Computed values

Formula & Symmetry & Theory & Result \\
\hline
Ga4 Mg1 Mn1 Se8 & #5 & r2SCAN+rVV10 & rms displacement along one axis at 298 K (Mg) 0.121 Å; rms displacement along one axis at 298 K (Mn) 0.120 Å; rms displacement along one axis at 298 K (Ga) 0.109 Å; rms displacement along one axis at 298 K (Se) 0.109 Å \\
β-manganese dioxide & #136 & r2SCAN+U & rms displacement along one axis at 298 K (Mn) 0.050 Å; rms displacement along one axis at 298 K (O) 0.066 Å \\